First-principles data

MgCdVO4 in Cm, no. 8 by HSE (remark: doubtful: the cell and its end members may not have kept one structure) → Mg2VO4–Cd2VO4 mixing energy (C2/m endmembers as reference) 13.16 meV/atom